Computed values

Task: estimate the r2SCAN+rVV10 result for the reaction O-MoCl4* + AlHMe2 → O-MoHCl3* + AlMe2Cl (ligand swap with a co-reactant; following O-H* + MoCl5 → O-MoCl4* + HCl; the grafted Mo is bonded to one O of the surface) on α-cristobalite SiO2(101) with 4.9 single silanols per nm² (1.63 nm² cell) (remark: not checked against measurements).
Answer: adsorption energy of the reactant before it reacts (negative values mean binding) -1.77 eV, reaction energy with both reactants and products at infinite separation -0.80 eV, reaction energy from separated reactants to adsorbed products, before desorption -1.98 eV and desorption energy of the volatile product 1.17 eV

Q: What does HSE06-D3(BJ)//r2SCAN+rVV10 give for the etch step (*Si)GeH2F + HCl(g) → *SiH + GeH2ClF(g) (HCl breaking the last Ge-Si back bond) on (111)-oriented silicon in which every top surface atom carries one H atom (1.15 nm² cell) (remark: not checked against measurements)?
A: The ΔE_ads prior to reaction (< 0 when bound) is -0.33 eV, the E_rxn (non-interacting products minus non-interacting reactants) is -0.12 eV, the reaction energy from separated reactants to adsorbed products is -0.36 eV and the E_des of the gaseous product is 0.24 eV.